Calculated properties

With DD-PBE0 on HSE06 geometries, we obtain for Cl on N's site in wurtzite AlN (space group P63mc) (charge -1, spin 1/2, about Cs symmetry, nucleus: Al with 4 N at 1.92 to 2.03 Å, 2.69 Å from the atom with the most spin) (remark: the isotropic part lacks core polarization) a ²⁷Al isotropic hyperfine coupling constant of -27.1 MHz and a ²⁷Al anisotropic hyperfine constant b (A∥ = a + 2b) of -2.40 MHz.